DFT results

[TASK on r²SCAN geometries] SiGe:P (F-43m, N_P = 8.7×10²⁰ cm⁻³, 3.7% of Si sites), ordered alloy, periodic array of neutral dopants, at the undoped r2SCAN lattice, no spin-orbit coupling (remark: the same calculation in HSE06 missed its lab check): calculated doping-induced band gap change between the host-like band edges = -0.010 eV
[scalar-relativistic MP2] neutral Rb atom interacting with a neutral Ag atom in vacuum, lowest electronic state found, head-on collision, by centre-of-mass energy (remark: not checked against measurements): turning-point distance for a collision energy of 1 eV = 2.116 angstrom, turning-point distance for a collision energy of 3 eV = 1.952 angstrom, turning-point distance for a collision energy of 10 eV = 1.695 angstrom, turning-point distance for a collision energy of 30 eV = 1.436 angstrom, turning-point distance for a collision energy of 100 eV = 1.152 angstrom, turning-point distance for a collision energy of 300 eV = 0.915 angstrom